HSE06 hybrid DFT predicts that interstitial Mn (Mnᵢ) in ZB gallium arsenide (q = +2, 5 unpaired spins) has a manganese–arsenic distance for the 4 closest arsenic neighbors of 2.53 Å, a force constant k of the Mn–As stretch (4 nearest As atoms) of 4.5 eV/Å², a manganese–gallium distance for the 6 closest gallium neighbors of 2.93 Å and a force constant k of the Mn–Ga stretch (6 nearest Ga atoms) of 1.6 eV/Å².